First-principles data

We ran DFT (r2SCAN) on a neutral Al vacancy defect (next to 4 Cu and 4 Rh) in orthorhombic Rh<sub>3</sub>CuAl<sub>4</sub> in Pmmm (32-atom host supercell) and found that its mean outward shift of the defect site's first shell of neighbours is -0.074 Å and its largest shift of a host atom is 0.153 Å.

When a neutral Ag vacancy defect in rhombohedral Ba<sub>8</sub>AuAg<sub>3</sub> in R-3m (24-atom host supercell) is calculated with DFT (r2SCAN), the mean outward shift of the defect site's first shell of neighbours is 0.045 Å and the largest shift of a host atom is 0.051 Å.

When neutral antisite Se on the Te sublattice in orthorhombic ordered ScTe<sub>0.25</sub>Se<sub>0.75</sub> in Pmmm (32-atom host supercell) is calculated with DFT (r2SCAN), the mean outward shift of the defect site's first shell of neighbours is -0.158 Å and the largest shift of a host atom is 0.162 Å.

We ran DFT (r2SCAN) on a neutral Rb vacancy (11-fold site) in Rb4CuSi2O7 in P-1 (28-atom cell) and found that its mean outward shift of the defect site's first shell of neighbours is 0.077 Å and its largest shift of a host atom is 0.301 Å.

We ran DFT (r2SCAN) on a neutral Te vacancy defect (site 2 of 3) in monoclinic Y<sub>6</sub>GaTe<sub>5</sub> in C2/m (36-atom host supercell) and found that its mean outward shift of the defect site's first shell of neighbours is -0.087 Å and its largest shift of a host atom is 0.104 Å.

When a neutral O vacancy defect (next to 2 In and 1 W) in tetragonal InGaWO<sub>6</sub> in P-42<sub>1</sub>m (36-atom host supercell) is calculated with DFT (r2SCAN), the mean outward shift of the defect site's first shell of neighbours is -0.196 Å and the largest shift of a host atom is 0.725 Å.

When neutral antisite Ag on the Au sublattice in trigonal NiAuAgIn<sub>2</sub> in P3m1 (30-atom host supercell) is calculated with DFT-PBEsol, the mean outward shift of the defect site's first shell of neighbours is 0.002 Å and the largest shift of a host atom is 0.090 Å.

When a neutral In vacancy in InBi in Cmce (32-atom cell) is calculated with DFT-PBEsol, the mean outward shift of the defect site's first shell of neighbours is -0.088 Å and the largest shift of a host atom is 0.219 Å.

We ran DFT (r2SCAN) on neutral antisite Mg on the Zn sublattice in orthorhombic Mg<sub>5</sub>AuZn<sub>2</sub> in Fmmm (32-atom host supercell) and found that its mean outward shift of the defect site's first shell of neighbours is 0.107 Å and its largest shift of a host atom is 0.278 Å.

We ran DFT (r2SCAN) on neutral antisite Zn on the Cr sublattice in orthorhombic ScZnCrO<sub>4</sub> in Imma (28-atom host supercell) and found that its mean outward shift of the defect site's first shell of neighbours is 0.094 Å and its largest shift of a host atom is 0.117 Å.

When a neutral Ti vacancy defect (next to 12 Co, 3 Nb and 1 Ti) in monoclinic Ti<sub>3</sub>NbCo<sub>8</sub> in Cm (36-atom host supercell) is calculated with DFT (r2SCAN) (remark: doubtful: the result may have an error that comes from the set-up or the analysis), the mean outward shift of the defect site's first shell of neighbours is -0.040 Å.

We ran DFT (r2SCAN) on a neutral Ta vacancy defect (site 1 of 3) in monoclinic HfTa<sub>3</sub>N<sub>6</sub> in P2<sub>1</sub>/m (40-atom host supercell) and found that its mean outward shift of the defect site's first shell of neighbours is 0.140 Å and its largest shift of a host atom is 0.194 Å.

We ran DFT (r2SCAN) on neutral antisite Pt on the Mg sublattice in cubic MgScPtCu in F-43m (32-atom host supercell) and found that its mean outward shift of the defect site's first shell of neighbours is 0.038 Å and its largest shift of a host atom is 0.097 Å.

When a neutral Pt vacancy in Y7Pt2Se2 in Imm2 (33-atom cell) is calculated with DFT (r2SCAN), the mean outward shift of the defect site's first shell of neighbours is -0.026 Å and the largest shift of a host atom is 0.136 Å.

We ran DFT-PBEsol on a neutral As-on-Mn antisite in LiMnAs in P4/nmm (24-atom cell) and found that its mean outward shift of the defect site's first shell of neighbours is 0.209 Å and its largest shift of a host atom is 0.213 Å.

When a neutral C vacancy defect (next to 6 Hf) in rhombohedral Hf<sub>2</sub>Nb<sub>2</sub>VC<sub>5</sub> in R-3m (40-atom host supercell) is calculated with DFT (r2SCAN), the mean outward shift of the defect site's first shell of neighbours is 0.055 Å and the largest shift of a host atom is 0.056 Å.

We ran DFT (r2SCAN) on a neutral Pd vacancy defect (next to 2 Ir and 10 Pd) in cubic IrPd<sub>7</sub> in Fm-3m (32-atom host supercell) and found that its mean outward shift of the defect site's first shell of neighbours is -0.048 Å and its largest shift of a host atom is 0.077 Å.

We ran DFT (r2SCAN) on a neutral Ga vacancy in VFeCoGa in F-43m (32-atom cell) (remark: doubtful) and found that its mean outward shift of the defect site's first shell of neighbours is -0.145 Å and its largest shift of a host atom is 0.304 Å.

When neutral antisite Y on the Sn sublattice (site 2 of 2) in tetragonal Y<sub>8</sub>InSn<sub>5</sub> in I-4 (28-atom host supercell) is calculated with DFT (r2SCAN), the mean outward shift of the defect site's first shell of neighbours is 0.157 Å and the largest shift of a host atom is 0.738 Å.

When a neutral O vacancy defect in orthorhombic Zr<sub>4</sub>C<sub>3</sub>O in Cmmm (32-atom host supercell) is calculated with DFT (r2SCAN), the mean outward shift of the defect site's first shell of neighbours is 0.034 Å and the largest shift of a host atom is 0.047 Å.

When a neutral Nb vacancy in NbPdGe in P-62m (27-atom cell) is calculated with DFT (r2SCAN), the mean outward shift of the defect site's first shell of neighbours is -0.025 Å and the largest shift of a host atom is 0.131 Å.

When a neutral Mn vacancy defect in kieserite-type H<sub>2</sub>MnSeO<sub>5</sub> (36-atom host supercell) is calculated with DFT (r2SCAN) (remark: not the ground state), the mean outward shift of the defect site's first shell of neighbours is 0.139 Å and the largest shift of a host atom is 0.381 Å.

When neutral antisite Zr on the Ag sublattice in tetragonal Zr<sub>4</sub>Ag in I4/mmm (25-atom host supercell) is calculated with DFT (r2SCAN), the mean outward shift of the defect site's first shell of neighbours is 0.025 Å and the largest shift of a host atom is 0.057 Å.

We ran DFT (r2SCAN) on a neutral Ca vacancy (2-fold site) in Ca4Ir in Pm-3m (40-atom cell) and found that its mean outward shift of the defect site's first shell of neighbours is -1.007 Å and its largest shift of a host atom is 1.510 Å.